Calculated properties

MgOsSn4 (I4/mcm) | r2SCAN | E_form -0.1 eV per atom
tetragonal Be10 C7 Ce2 (I4/mmm, #139) | PBE | magnetic moment 0.0 μB/atom
MgCuAs (P4/nmm) | r2SCAN | E_form -0.4 eV per atom
hexagonal Sc2O2S (scandium oxysulphide) (P63/mmc, #194) | r2SCAN | magnetic moment 0.0 μB/atom
orthorhombic YFO (Pnma, #62) | a study of an altermagnet's splitting in HSE06 (with r2SCAN's k-mesh correction) (remark: from a coarse k-mesh) | HSE06-calculated average altermagnetic (AM) splitting of opposite-spin bands 0.025 eV
tetragonal Mg1 Ni1 Si1 (P4/nmm, #129) | r2SCAN | magnetic moment 0.0 μB/atom
trigonal Ag1 Cl1 Sb1 (P-3m1, #164), compare: mixture | RPBE | V_RPBE 35.38 Å^3/atom | RPBE enthalpy of formation ΔHf at 0 K -0.344 eV per atom
rhombohedral Gd1 I6 La1 (R3, #146) | r2SCAN | E_form -1.7 eV per atom
trigonal Cl6 Co1 Ni2 (P-31m, #162) | r2SCAN+U | magnetic moment 0.0 μB/atom
orthorhombic Al2 Er3 Ni1 Si3 (Amm2, #38) | r2SCAN (remark: 4f moments left out) | magnetic moment 0.0 μB/atom
tetragonal Cu1 La1 Si2 Zn4 (P4/mmm, #123) | r2SCAN | magnetic moment 0.0 μB/atom
monoclinic H2 Mn3 O16 P4 Pb2 (P21/c, #14) | r2SCAN | ρ_calc 4.79 g cm⁻³ | formation energy with respect to competing phases -2 meV atom⁻¹ | E_coh 5.04 eV per atom
orthorhombic Ge1 Ni1 U1 (Pnma, #62) | r2SCAN | cell volume per atom 18 Å^3/atom
cubic Cl6 Cu1 In1 Rb2 (Fm-3m, #225) | r2SCAN | cell volume per atom 26 Å^3/atom
monoclinic Ag2 Ni2 O5 Ti1 (Pm, #6) | r2SCAN+U | formation energy with respect to competing phases 28 meV atom⁻¹
D022 VNi3 | PBE | bulk modulus B 216 GPa